According to PET-OMat-S (machine-learned potential), Nb2Cr3Mo (R-3m, #166) ((0001)-plane biaxial strain: +1%, cell clamped out of plane) has an E(ε) − E(0) of 4.185 meV per atom and an average in-plane stress (σ_xx + σ_yy)/2 (tensile > 0) of 4.432 GPa. At the PET-OMat-S (machine-learned potential) level, magnesium metasilicate (MgSiO3) (Ibam, #72) (under +2.25% shear between [001] and [010]) shows an E(ε) − E(0) of 1.183 meV per atom and a σ_shear of 1.149 GPa. According to GGA-PBEsol, Zn2Y2Cu2As3P (Cm, #8) (under biaxial strain of -2% in the (001) plane) has an E(ε) − E(0) of 4.234 meV per atom and an average in-plane stress (σ_xx + σ_yy)/2 (tensile > 0) of -1.974 GPa. According to PET-OMAD-S (machine-learned potential), TlHfS2Cl (P21/m, #11) (uniaxial strain ∥ [010]: -1.5%) has an E(ε) − E(0) of 1.394 meV per atom and a uniaxial stress (tension positive) of -1.181 GPa.